Computed values

At the B2GP-PLYP-D3(BJ)//ωB97X-D3(BJ) level, the gas-phase dissociative ionization e⁻ + SnMeEt → SnMe⁺ + C2H5 + 2 e⁻ (remark: not checked against measurements) shows a thermodynamic energy threshold E<sub>thr</sub> at 0 K of 8.87 eV. At the HSE06-D3(BJ) on r2SCAN+rVV10 geometries level, a bilayer of α-In2Se3 (fourfold side up) on α-In2Se3 (fourfold side down) midway between AbBcA BaCcB and AbBcA CbAaC stacking (at 0.5 GPa vertical pressure, sites listed from the bottom up, capitals for anions) (remark: not checked against measurements; a layer's own planes slip at some shifts, so it may keep its form only by symmetry; sensitive to the layer spacing, which this method didn't relax) shows an energy (enthalpy) relative to AbBcA BaCcB stacking of 39.44 meV per unit cell.